MACE-MPA-0 (machine-learned potential) run on Ag2ZrHf (space group #99) (remark: doubtful: it relaxed to a cell whose proportions differ from the given one's by over 8%; without LO-TO splitting) finished: highest-frequency Γ mode without LO–TO splitting = 185 cm⁻¹
PET-OMat-S+D3(BJ) (machine-learned potential) run on Sn3Si2Ge (space group #44), -0.5% biaxial strain in the (001) plane (remark: without LO-TO splitting) finished: highest-frequency Γ mode without LO–TO splitting = 383 cm⁻¹
SevenNet-0 (machine-learned potential) run on Al4Ni3Fe (space group #123) (remark: without LO-TO splitting) finished: highest-frequency Γ mode without LO–TO splitting = 337 cm⁻¹
HSE run on Cu3Au-type SnNi3, -1.5% biaxial strain in the (001) plane (remark: without LO-TO splitting) finished: highest-frequency Γ mode without LO–TO splitting = 269 cm⁻¹